Formula	Space group	Method	Average volume per atom [Å3/atom]
Cu2CeMg	P6_3/mmc, No. 194	MACE-MPA-0 (machine-learned potential)	19.9